PW6B95-D3(BJ)//ωB97X-D3(BJ) gives Mo(NH2)2Cl3 + NH3 → Mo(NH2)3Cl2 + HCl (gas-phase protonolysis) (remark: the same calculation in ωB97M-V missed its lab check on activation energies; the saddle lies below the separated products) an activation enthalpy at 298 K relative to the separated reactants on the doublet surface of 12.0 kJ mol⁻¹.
ωB97M-V//ωB97X-D3(BJ) predicts that the gas-phase dissociative electron attachment e⁻ + V(NHMe)4 → V(NHMe)3 + NHMe⁻ (remark: not checked against measurements) has a thermochemical threshold at 0 K of 2.66 eV.
GGA-PBEsol gives polar orthorhombic (Pca21) ZrO2 ((011) film at 0% biaxial strain, uniform polarization reversal with oxygen crossing the cation planes, through Pbcm) (remark: the same calculation in r2SCAN+rVV10 missed its lab check; real films switch at far lower fields) an intrinsic switching field from the maximum slope of the energy path, forward of 14.7 MV/cm and an intrinsic coercive field from the maximum slope of the switching path, backward of 14.7 MV/cm.
RPBE//rev-vdW-DF2 gives AlH2* + CuCl* → AlH2Cl* + Cu* on Al/Cu-terminated θ-CuAl2(101) an energy barrier measured from the isolated adsorbed reactants of 0.30 eV.
HSE gives hafnium-site tantalum adjacent to oxygen-site nitrogen in baddeleyite-type hafnia (3-fold Hf-coordinated O site, mean distance 2.08 Å, total magnetic moment 1 μB for q = +3 and 0 μB for q = +2, metastable configuration for q = +2) (remark: one charge is never the lowest (negative U); the pair isn't bound at some charges; such values missed their lab check) a spectral width of the emission at T = 0 K (e⁻ capture, initial q = +3) of 0.55 eV.
HSE predicts that beryllium at an interstitial site adjacent to gallium-site lithium in wurtzite gallium(III) nitride in P63mc, hexagonal (lowest-energy structure taken separately for each charge) (remark: not checked against measurements) has a lowest of the three principal elastic dipole components, charge +1, Fermi level pinned to the VBM (positive = lattice dilation) of -1.1 eV, an intermediate principal value of the elastic dipole tensor (positive = expansive) for charge state +1, Fermi level at the VBM of 1.0 eV and a largest eigenvalue of the defect force-dipole tensor at charge +1, with the Fermi level at the valence band edge (positive when the defect expands the lattice) of 9.0 eV.
r²SCAN gives F on O's site next to N on O's site in wurtzite ZnO in P63mc (charge +1, Cs symmetry, atom: the defect's F, with 4 Zn as neighbours) a highest single-atom vibrational wavenumber with all other atoms frozen of 266 cm⁻¹, a single-atom vibrational frequency along the axis of intermediate stiffness with all other atoms frozen of 262 cm⁻¹ and a lowest principal Einstein frequency of the atom with the rest of the lattice held fixed of 222 cm⁻¹.
RPBE//r2SCAN+rVV10 predicts that the etch step *RuF4 + *F → RuF5(g) (the Ru is an adatom, and takes F from the terrace) on Ru(10-10) bearing 4.4 terrace F per nm² (simulation cell with a 0.92 nm² cross-section parallel to the surface) (remark: not checked against measurements; its electronic state is in doubt; r2SCAN+rVV10's magnetism here may be an artefact) has a reaction energy, final state the adsorbed product in its most stable form found of 0.24 eV.
r2SCAN+rVV10 on rev-vdW-DF2 geometries predicts that an ordered monolayer of the carboxylic acid C7H6O2 (R-COOH → RCOO* + ½ H2, R = phenyl) on bare Ti(0001) surface (3.85 molecules/nm², 2 per cell) (remark: not checked against measurements; r2SCAN+rVV10's magnetism here may be an artefact) has a surface work function prior to functionalisation of 4.62 eV.
r²SCAN gives a Zn atom (bonded to 5 O; 3.78 Å from the defect) at an O vacancy holding two H (charge +2; as one H on metal and a hydroxyl; the missing O was bonded to 2 Ga and 1 Zn; nearest metals Ga at 1.8 Å, Zn at 2.2 Å, Ga at 2.9 Å, Zn at 3.1 Å and Ga at 3.2 Å) in Ga-Zn-O in the amorphous phase (Ga:Zn at. ratio 1:1) (remark: not checked against measurements; a learned potential made the glass; without the cell's charged background, about 0.2 eV higher per unit of positive charge; with the core hole its sign may differ) a Zn 1s binding energy shift without final-state effects, relative to the Zn average in the defect-free film of -0.28 eV and an initial-state Zn 1s core-level binding energy shift relative to the same atom in the defect-free structure of -0.05 eV.
PBEsol on HSE06 geometries gives boron-site magnesium in zinc-blende boron nitride (charge 0, spin 1/2, about C3v symmetry, nucleus: B with 4 N at 1.50 to 1.59 Å, 3.23 Å from the atom with the most spin, mean of 6 alike) an isotropic component of the boron-11 hyperfine interaction of -1.42 MHz, an axial part b of the boron-11 hyperfine tensor (where A∥ = a + 2b) of 0.26 MHz and a spin density integrated over the atom's Voronoi cell of 0.000 electrons.
HSE06 on r2SCAN geometries predicts that a Ga atom (bonded to 4 O; 3.96 Å from the defect) at an O vacancy (charge +2; the missing O was bonded to 2 Ga and 1 Zn; nearest metals Ga at 1.9 Å, Zn at 2.3 Å, Ga at 2.6 Å, Zn at 3.2 Å and Zn at 3.2 Å) in amorphous oxide with a metal composition of In:Ga:Zn = 1:2:1 (remark: such values missed their lab check; a learned potential made the glass) has a ⁷¹Ga quadrupole coupling constant (C_Q) of -20.3 MHz.
r²SCAN gives an O atom (bonded to 1 In, 1 Ga and 2 Zn; 3.30 Å from the defect) at an O vacancy with one H 2.5 Å away (charge -1; as H on metal; the missing O was bonded to 2 In, 1 Ga and 1 Zn; the metals nearest to the vacant site are In at 1.8 Å, In at 1.9 Å, In at 2.7 Å, In at 3.3 Å and Ga at 3.6 Å) in amorphous oxide with a metal composition of In:Ga:Zn = 5:1:3 (remark: not checked against measurements; a learned potential made the glass; it may ionize in a larger cell; metals trap two of the electrons, and in HSE06 such forms are almost never as stable as charge +1; without the cell's charged background, about 0.2 eV higher per unit of positive charge; with the core hole its sign may differ) an O 1s binding energy shift without final-state effects, relative to the O average in the defect-free film of 0.21 eV and an initial-state O 1s core-level binding energy shift relative to the same atom in the defect-free structure of -0.05 eV.
r2SCAN+rVV10 gives Sc-doped polar orthorhombic Hf0.5Zr0.5O2 (Pca2₁) with Sc on 12.5% of cation sites and charge-compensating vacancies on 3.12% of O sites (Hf14Zr14Sc4O62 SQS (one configuration), (001) film strained biaxially by 0%, collective polarization reversal, o-t-o path) a V_TS per cation of 33.37 Å3 and a computed band-gap energy (at the transition state) of 4.33 eV.
r2SCAN+rVV10 predicts that an isolated Al2O3(100) slab of 6 cation layers built from the θ phase (C2/m) (1 units of 2 N in place of 3 O on every face per 33 Å² cell, 2×1, Miller indices referred to a 11.8 × 2.9 × 5.6 Å cell) (remark: not checked against measurements; the k-mesh can miss a band edge) has an EA (bulk band edge, mean of both faces) of 3.18 eV.
RPBE//rev-vdW-DF2 gives CCHCHO* dissociation to CCHCO* + H* at the (111) surface of platinum a forward activation barrier from the adsorbed reactant of 0.51 eV.
DD-r2SCAN gives tungsten at an interstitial site in zinc-blende SiGe (ordered alloy, lowest-energy configuration along the migration path) (remark: not checked against measurements) a relaxation volume in charge state 0 of 5.0 Å3.
rev-vdW-DF2 gives SiHCl2 adsorbed on Ni/Si-terminated NiSi(111) precovered with 0.6 iPr-dad per nm² (1.54 nm² cell, iPr-dad: 1,4-diisopropyl-1,4-diazabutadiene) an adsorbate net charge from Bader charge analysis of -0.33 e, a ΔΦ_ads of 0.34 eV and a highest-frequency harmonic mode of the adsorbate of 2138 cm⁻¹.
r²SCAN predicts that O at the Σ5 (310)[001] symmetric tilt grain boundary in fcc Ir (most stable interstitial site, one solute atom per 0.94 nm²) (remark: this method missed its lab check) has an E_seg relative to a substitutional site in bulk Ir (negative if bound) of -1.51 eV.
ωB97M-V//ωB97X-D3(BJ) gives gaseous Co(vtms)(CO)2(NO) (name: dicarbonyl(nitrosyl)(vinyltrimethylsilane)cobalt) (remark: spin-contaminated) an energy change on structural relaxation of the cation after vertical ionization of -0.67 eV and a ΔE_relax (anion, neutral geometry → anion geometry) of -0.57 eV.
HSE06 ΔSCF on r2SCAN+rVV10 geometries gives a surface O atom (bonded to Si, and to V of the adsorbate; 0.1 Å above the adsorbate-free surface's top heavy atom) beside the adsorbed product of the step O-H* + VOCl3 → O-VCl3(OH)* on α-cristobalite SiO2(101) with 4.9 single silanols per nm² (coverage 0.61 per nm²) (remark: its lab check passed, but had no case like this; the product may have lower forms) an O 1s core-level binding energy (CLBE, from the surface's pre-adsorption vacuum level, aligned to one measured peak) of 537.64 eV and a binding energy offset of the oxygen 1s photoemission peak from the substrate's own peak of -0.32 eV.
HSE06 on r2SCAN geometries gives an O atom (bonded to 3 Ga; 2.63 Å from the defect) at an O vacancy holding one H (charge +1; as H on metal; the missing O was bonded to 3 Ga; nearest metals Ga at 1.7 Å, Ga at 1.9 Å, Ga at 2.3 Å, Ga at 3.0 Å and Ga at 3.7 Å) in amorphous Ga2O3 (remark: such values missed their lab check; a learned potential made the glass) a C_Q(¹⁷O) of 6.05 MHz.
harmonic transition-state theory on r2SCAN+rVV10//rev-vdW-DF2 predicts that the AlH2(CH3)* fragmentation step giving AlH2* + CH3* on a RuAl(110) slab with an Al/Ru mixed termination (remark: the same calculation in rev-vdW-DF2 missed its lab check on barriers; a bond is so stretched that an adsorbate may be little more than its pieces; the barrier may be far too high, as the path may not begin at the reactant's lowest pose; no saddle, as the path falls straight to the products; the slab's lower magnetic state isn't used) has a 200 °C forward rate constant, log10(k/s⁻¹) of -2.4, a 300 °C forward rate constant, log10(k/s⁻¹) of 0.0 and a 400 °C forward rate constant, log10(k/s⁻¹) of 1.7.
DD-r2SCAN predicts that a silicon-on-nitrogen antisite defect adjacent to silicon-site boron in β-silicon nitride (nitrogen site having 3 silicon neighbours, mean distance 1.73 Å, excess of spin-up over spin-down worth 0 μB at charge +2 and 1 μB at charge +1) (remark: such barriers missed their lab check, and real ones can be far lower) has a Marcus electron-capture barrier, q = +2 of 2.01 eV, a classical hole capture barrier at charge +1 from the configuration coordinate diagram of 0.18 eV and a Marcus barrier for hole capture in charge state +1 of 0.04 eV.
r2SCAN+rVV10//rev-vdW-DF2 predicts that the reaction Hf(CH3O)(MeCp)2(CH3)* → Hf(CH3O)(MeCp)(CH3)* + (MeCp)* on Hf/N-terminated HfN(100) (remark: this method puts whole depositions too far uphill) has a reaction energy relative to isolated adsorbed species, without coadsorbate interactions of -0.96 eV.
HSE predicts that an aluminum vacancy defect in zinc-blende aluminum arsenide in F-43m, cubic (spin state with total moment 2 μB for defect charge +1 and 3 μB for defect charge 0, metastable form of the defect at charge +1) (remark: the same atoms are lower as another defect; may be a broken-symmetry spin state; the spin is unsure) has an ε(0/+1) − E_v of 0.04 eV and an E_c − ε(0/+1) of 2.05 eV.
HSE predicts that interstitial H near the HfSiO4/Si(001) interface (0.6 Å into the Si from interface 1, the upper (001) face of Si against HfSiO4, bonded to 1 O at charge +1, bonded to 2 Hf at charge -1) (remark: one site in one model; this method missed its lab check) has an isotropic 29Si hyperfine splitting constant of the atom bearing the most spin density, in the 0 charge state of -203.6 MHz.
r2SCAN+rVV10 on rev-vdW-DF2 geometries predicts that an ordered monolayer of the carboxylic acid C8H8O2 (R-COOH → RCOO* + H*, R = benzyl, H* on a surface anion) on clean Cu2O(111) (3.23 molecules/nm², 1 per cell) (remark: this kind of calculation missed its lab check; such changes were mostly too negative; a non-stoichiometric surface may be more stable; protons moved, so the layer isn't quite the equation's product; includes a rearrangement of the surface) has a Φ_coated − Φ_uncoated (step in E_vac at zero band bending) of -1.18 eV.
HSE gives an N vacancy near the interface of Si3N4 on GaN(1-100) (6.3 Å into the GaN from interface 2, at a site bonded to 4 Ga) (remark: one site in one model) a M_tot (spin) for charge state +1 of 0.00 Bohr magnetons and a R_min(Ga-Ga) across the vacancy (charge +1) of 3.20 Å.
harmonic transition-state theory on RPBE//rev-vdW-DF2 predicts that the elementary step Si3H8(ads) + Br(ads) → SiH3SiH2SiH2(ads) + HBr(ads) on C54-TiSi2(131) (Si/Ti termination, axes a < b < c) (remark: the saddle has no imaginary mode on a rigid slab; close to its periodic image, so may depend on the cell's size) has a log10 of the forward rate constant in s⁻¹ at 200 °C, per site at unit coverages of -9.2, a log10 of the forward rate constant in s⁻¹ at 300 °C, per site at unit coverages of -5.3 and a log10 of the forward rate constant in s⁻¹ at 400 °C, per site at unit coverages of -2.5.
HSE gives an In-vacancy defect close to the Al2O3-on-In0.5Ga0.5As(001) interface (In0.5Ga0.5As termination: As) (In0.5Ga0.5As side of interface 2, 5.4 Å in, lower (001) face of In0.5Ga0.5As with As termination against Al2O3, 4 As first neighbours) (remark: one site in one model; one charge is only metastable; the defect moves or rebonds away from this site; this method missed its lab check) a thermodynamic charge transition level ε(+2/+1) referenced to the In0.5Ga0.5As valence band maximum of -0.04 eV, a depth of the (+2/+1) level below the In0.5Ga0.5As conduction band minimum of 0.56 eV, a (+2/+1) charge transition level above the VBM of amorphous Al2O3 of 3.54 eV and a depth of the (+2/+1) defect level below the conduction band edge of amorphous Al2O3 of 1.90 eV.
binary-encounter-Bethe (BEB) theory on Hartree-Fock orbitals with an ωB97M-V threshold predicts that gaseous GaFI2 (name: fluorodiiodogallium) (remark: this method missed its lab check) has a maximum total EI cross section of 12.9 Å².